Calculated properties

Within DFT-r2SCAN, orthorhombic Bi2SbAu3F18 [Immm, no. 71] (remark: doubtful: it includes the strain energy of another functional's geometry) is found to have a mixing energy relative to SbAuF6 and BiAuF6 in the Fm-3m structure of -45.78 meV/atom.